Calculated properties

Compound	System	Method	Remark	Result
F in place of O at the 180° domain wall on (010) in polar orthorhombic (Pca21) Hf0.5Zr0.5O2	with the tetragonal pattern reversed and the polar layers in register, which is locally Pbca, cations ordered in planes that alternate along c, charge +1, defect at (0.25, 0.25, 0.25) of the non-polar parent's cell, 4-fold O site, one defect per 53 Å² of wall, wall moving with oxygen crossing the cation plane	r2SCAN+rVV10	not checked against measurements; uncorrected for its images' field, which can attract the wall	barrier to the wall stepping through the defect in the more favorable direction 0.834 eV; activation energy of the single wall step that crosses the defect, taken in the harder direction 0.860 eV; overall energy barrier for the domain wall to pass the defect, easier direction 0.864 eV; highest overall energy barrier for domain-wall motion past the defect in the harder direction 0.877 eV
gas-phase dissociation BCl2(dmp) → BCl(dmp) + Cl	dmp: 3-dimethylaminopropyl	PBE0-D3(BJ)//ωB97X-D3(BJ)	not checked against measurements	bond cleavage energy at 0 K 4.96 eV